When rhombohedral HgAlO2 [R-3m] (at p = 2 GPa) is calculated with PET-MAD-S 1.6 (machine-learned potential), the average volume per atom is 11.3 A^3/atom. When orthorhombic NbTaSi4 [F222] is calculated with PBEsol, the formation energy per atom is -0.59 eV/atom. When Hf2Ti2CN3 [Cm] (-0.8% biaxial strain in the (001) plane) is calculated with r2SCAN, the average volume per atom is 10.7 A^3/atom. We ran RPBE on hexagonal LiBaAs [P-6m2] and found that its calculated direct band gap is 0.728 eV. When In2GaB2Sb5 [Imm2] is calculated with MACE-MPA-0 (machine-learned potential), the formation energy per atom is 0.19 eV/atom. When orthorhombic HfTi3Si4 [Pmm2] is calculated with PBE, the electronic DOS in a window of about ±0.2 eV centered on the Fermi energy is 0.518 states/eV per atom. We ran r2SCAN on orthorhombic LaPb2NbO6 [Pmm2] and found that its density ρ is 7.061 g/cm³, its mean nearest-neighbour (NN) spacing is 2.083 Å, its unit-cell edge length a is 3.980 Å, its cell parameter along the b axis is 8.000 Å, its c is 5.482 Å and its mean distance d_avg of the 6 nearest atoms from the La site is 2.482 Å. When CrAl3 [Pm-3m] is calculated with r2SCAN, the average volume per atom is 14.8 A^3/atom. When In2PSb [R-3m] is calculated with PET-OMat-S (machine-learned potential), the formation energy per atom is 0.02 eV/atom. We ran PBE+D3 on hcp Li [P63/mmc] (+5.4% shear strain between [11-20] and [1-100]) (remark: without LO-TO splitting) and found that its ω_max(Γ) is 345 1/cm. We ran PET-OMat-S (machine-learned potential) on tetragonal Mg4STe3 [P-4m2] ((001) in-plane biaxial strain of +1.5%) and found that its average volume per atom is 31.5 A^3/atom. When monoclinic K2MgHfO4 [C2/m] is calculated with PBE0@PBE, the calculated direct band gap is 6.415 eV. When hexagonal TiMoS4 [P-6m2] is calculated with rev-vdW-DF2, the average volume per atom is 18.4 A^3/atom. We ran PBE+U on cubic perovskite barium titanate (under +0.75% shear between [110] and [001]) and found that its ΔE vs. the undeformed cell is 0.274 meV atom⁻¹ and its shear stress is 0.876 GPa. We ran r2SCAN+D3(BJ) on monoclinic CsKGe2Br6 [Pm] (fixed CsRbGe2Br6 cell) (remark: doubtful) and found that its orientationally averaged effective hole mass (harmonic average) is 2.616 m₀. When hexagonal ZrHfInC [P-6m2] is calculated with LAK, the electronic DOS in a window of about ±0.2 eV centered on the Fermi energy is 0.244 states/eV per atom.